Calculated properties

At the r²SCAN level, Al₇Cu₂₅ [Fm3̄m] shows a K0 of 153 GPa. At the r2SCAN+rVV10 level, NiBi₂S₅ [P2/m] shows a ΔHf of -0.34 eV per atom. According to r²SCAN, Mn₂WB₂ [Cmmm] has a cell volume per atom of 9.8 Å3/atom. At the r2SCAN+rVV10 level, Ni₃Fe₃Sb₄ [Cm] shows a cell volume per atom of 16.5 Å3/atom.